Within DFT-r2SCAN, a neutral vacant Nb site (VNb) (6-fold site) in TaNbN2 (Cm) (24-atom cell, from the pure elements) (remark: doubtful: it includes the strain energy of another functional's geometry) is found to have an E_form of 4.01 eV. A neutral C vacancy in V2AlC MAX phase (P63/mmc) (32-atom cell, from the pure elements) was studied in DFT-PBEsol, where its E_form equals 2.59 eV. Within SCAN, a neutral vacant Ti site (VTi) in TiTaAl6 (P4/mmm) (32-atom cell, from the pure elements) (remark: doubtful: it includes the strain energy of another functional's geometry) is found to have an E_form of 2.73 eV. A neutral Zn vacancy (site 2 of 3) in Cd2Zn3S5 (Cm) (30-atom cell, from the pure elements) was studied in MACE-MPA-0 (machine-learned potential), where its E_form equals 3.62 eV. Within SCAN, a neutral Zr antisite on the Hf site (ZrHf) (site 2 of 2) in Hf4ZrC5 (R-3m) (30-atom cell, from the pure elements) (remark: doubtful: it includes the strain energy of another functional's geometry) is found to have an E_form of 0.05 eV. A neutral Al-on-As antisite in Ti4AlC2As (P-6m2) (32-atom cell, from the pure elements) was studied in SevenNet-0 (machine-learned potential), where its E_form equals 0.53 eV. A neutral In-on-Ga antisite in InGaMgO4 (R3m) (28-atom cell, from the pure elements) was studied in SCAN (remark: doubtful: it includes the strain energy of another functional's geometry), where its E_form equals 0.98 eV. Within DFT-PBE, a neutral Mg-on-Si antisite in Mg2SnSiN4 (I-4) (40-atom cell, from the pure elements) (remark: doubtful: it includes the strain energy of another functional's geometry) is found to have an E_form of 5.67 eV. A neutral Co-on-Li antisite in LiScCoH5 (P4/nmm) (32-atom cell, from the pure elements) was studied in revPBE (remark: doubtful: it includes the strain energy of another functional's geometry), where its E_form equals 2.74 eV. A neutral Cu-on-P antisite in LiCu2P2 (I4/mmm) (25-atom cell, from the pure elements) was studied in DFT-PBEsol (remark: doubtful: it includes the strain energy of another functional's geometry), where its E_form equals 1.39 eV. Within PW91, a neutral vacant Au site (VAu) in Ni2AuSn (Fm-3m) (32-atom cell, from the pure elements) is found to have an E_form of 0.91 eV. Within DFT-PBEsol, a neutral vacant Fe site (VFe) (next to 2 Fe and 6 Mn) in Mn3Fe5 (Im-3m) (32-atom cell, Fe-rich) is found to have an E_form of 2.30 eV. Within DFT-PBEsol, a neutral vacant Sr site (VSr) (next to 3 Cd, 4 Ge and 1 Hg) in Sr4HgCdGe2 (R-3m) (32-atom cell, from the pure elements) is found to have an E_form of 1.04 eV. A neutral vacant Ti site (VTi) in tetragonal PbTiO3 (P4mm) (30-atom cell, from the pure elements) was studied in PET-MAD-S 1.6 (machine-learned potential), where its E_form equals 13.90 eV. A neutral vacant N site (VN) (next to 6 Sc) in Sc4AlN5 (C2/m) (30-atom cell, from the pure elements) was studied in DFT-r2SCAN (remark: doubtful: it includes the strain energy of another functional's geometry), where its E_form equals 4.33 eV. A neutral F interstitial in rock-salt PbTe (Fm-3m) (32-atom cell, Te-rich) was studied in r²SCAN+rVV10 (remark: doubtful: it includes the strain energy of another functional's geometry), where its E_form equals -2.37 eV.